{"compound": "antimonselite (Sb2Se3)", "system": "(101) surface, terminated by Se over Se", "method": "r²SCAN+rVV10", "outer atoms move out from slab middle (Se) [Å]": -0.21}
{"compound": "dolomite CaMg(CO3)2", "system": "Pm on the Ca site", "method": "r²SCAN with HSE06 band edges", "unpaired electrons outside 4f shells (charge +1)": 0.00, "unpaired electrons outside 4f shells (charge 0)": 1, "unpaired electrons outside 4f shells (charge -1)": 0.00, "unpaired electrons outside 4f shells (charge -2)": 1, "unpaired electrons outside 4f shells (charge -3)": 0.00}